Mg<sub>2</sub>Cr<sub>3</sub>VO<sub>8</sub> (R-3m), temperature: 600 | r2SCAN+U (remark: without scattering by spins) | maximum directional κ<sub>L</sub> at 600 K from the r2SCAN+U phonon Boltzmann transport equation: 17.38 W/(m·K) | r2SCAN+U BTE mean phonon thermal conductivity at 600 K neglecting phonon-isotope scattering: 16.78 W/(m·K) | κ<sub>L</sub> along a at 600 K (BTE, r2SCAN+U): 17.01 W/(m·K) | b-axis lattice thermal conductivity κ<sub>l</sub> at T = 600 K from Boltzmann transport theory at the r²SCAN+U level: 17.38 W/(m·K) | lattice thermal conductivity along the c axis at 600 K (BTE, r2SCAN+U): 15.47 W/(m·K)
V<sub>2</sub>SiO<sub>4</sub> (Fd-3m), temperature: 600 | r2SCAN+U (remark: without scattering by spins) | maximum directional κ<sub>L</sub> at 600 K from the r2SCAN+U phonon Boltzmann transport equation: 15.07 W/(m·K) | r2SCAN+U BTE mean phonon thermal conductivity at 600 K neglecting phonon-isotope scattering: 15.08 W/(m·K) | κ<sub>L</sub> along a at 600 K (BTE, r2SCAN+U): 15.07 W/(m·K) | b-axis lattice thermal conductivity κ<sub>l</sub> at T = 600 K from Boltzmann transport theory at the r²SCAN+U level: 15.07 W/(m·K) | lattice thermal conductivity along the c axis at 600 K (BTE, r2SCAN+U): 15.07 W/(m·K)
LaCr<sub>3</sub>O<sub>6</sub> (Pnma), temperature: 600 | r2SCAN+U (remark: without scattering by spins) | maximum directional κ<sub>L</sub> at 600 K from the r2SCAN+U phonon Boltzmann transport equation: 5.11 W/(m·K) | r2SCAN+U BTE mean phonon thermal conductivity at 600 K neglecting phonon-isotope scattering: 3.88 W/(m·K) | κ<sub>L</sub> along a at 600 K (BTE, r2SCAN+U): 3.26 W/(m·K) | b-axis lattice thermal conductivity κ<sub>l</sub> at T = 600 K from Boltzmann transport theory at the r²SCAN+U level: 5.11 W/(m·K) | lattice thermal conductivity along the c axis at 600 K (BTE, r2SCAN+U): 2.96 W/(m·K)
wakefieldite (yttrium vanadate), temperature: 600 | r2SCAN+U | maximum directional κ<sub>L</sub> at 600 K from the r2SCAN+U phonon Boltzmann transport equation: 5.74 W/(m·K) | r2SCAN+U BTE mean phonon thermal conductivity at 600 K neglecting phonon-isotope scattering: 4.64 W/(m·K) | 4-phonon to total scattering rate ratio τ<sub>4ph</sub>⁻¹/τ<sub>tot</sub>⁻¹ for heat-carrying modes (phonon BTE, r2SCAN+U, 600 K): 14.2 % | Λ<sub>50</sub> (r2SCAN+U phonon BTE, 600 K): 10.3 nm | κ<sub>L</sub> along a at 600 K (BTE, r2SCAN+U): 4.09 W/(m·K) | b-axis lattice thermal conductivity κ<sub>l</sub> at T = 600 K from Boltzmann transport theory at the r²SCAN+U level: 4.09 W/(m·K)